Computed values

IrZn8 [I4/mmm], 193Ir Mössbauer spectrum; r2SCAN; Ir IS vs. Ir metal: -0.91 mm/s
Mg2FePt5 [No. 55]; r2SCAN; shear modulus G: 70.6 GPa; Young modulus: 188 GPa; Poisson's ratio (μ): 0.33; ρ_calc: 15 g/cm^3; bulk modulus B: 187 GPa; Ranganathan–Ostoja-Starzewski anisotropy index: 0.87
NH4NaPO3F·H2O [No. 7]; HSE06; calculated VBM–CBM gap: 6.91 eV
Ca3Ga3Al [No. 12]; r2SCAN; Ca 3d partial density of states at the Fermi level per eV per Ca atom: 0.40; Ga 4s partial density of states at the Fermi level per eV per Ga atom: 0.031; Ga 4p partial density of states at the Fermi level per eV per Ga atom: 0.60; Al 3p partial density of states at the Fermi level per eV per Al atom: 0.20
WNi8Pt3 [No. 6]; r2SCAN; DOS at the Fermi level (SOC included): 0.91 per eV per atom; SOC-corrected cohesive energy: 5.00 eV per atom
Rb5UTe5 [No. 12]; HSE06; calculated minimum direct band gap: 1.08 eV
KLiPaSe3 [No. 63]; r2SCAN+rVV10; minimum lithium–selenium bond distance d_min: 2.51 angstrom; minimum protactinium–selenium bond distance d_min: 2.87 angstrom; minimum potassium–selenium bond distance d_min: 3.31 angstrom
Zr3RhCu2 [No. 65]; r2SCAN; 4d orbital population per Zr atom (occupied states): 3.1; occupied Zr 4d band centre relative to EF: -2.24 eV; 4d orbital population per Rh atom (occupied states): 8.3; occupied Rh 4d band centre relative to EF: -3.24 eV; 3d orbital population per Cu atom (occupied states): 9.6; occupied Cu 3d band centre relative to EF: -3.31 eV